Simulation summary

Within PET-OMat-S (machine-learned potential), LaGa6Al in No. 123 is found to have an incompressibility of 60 GPa. ZnIn2 in Fm-3m was studied in hybrid DFT (HSE06) (remark: without LO-TO splitting), where its highest phonon wavenumber at q = 0 (without LO–TO splitting) equals 134 cm⁻¹.